Simulation summary

With r2SCAN+rVV10, we obtain for I4/mmm WSi2(001) on C2/c LiTa3O8(010) a shortest nearest-neighbor distance across the interface of 1.70 Å and a dipole-induced potential shift at the interface of 0.16 eV.